Calculated properties

| Compound | Case | Functional | Remark | Core-level Si 2p3/2 binding-energy shift (relative to Si bonded to F and 3 C in gaseous SiMe3F) [eV] |
|---|---|---|---|---|
| a-HfO<sub>2</sub> (6.7 OH/nm²) | Si atom (bonded to F and 3 C) of intact adsorbed SiMe3F, coverage 0.84 per nm² | HSE06 ΔSCF on r²SCAN+rVV10 geometries | not checked against measurements; one small patch, and a learned potential made the glass | -0.43 |